gallium aluminum arsenide Ga₂AlAs₃ (P3m1, #156) by PBEsol+D3(BJ) => elastic constant C33 147.3 GPa, elastic constant C44 37.07 GPa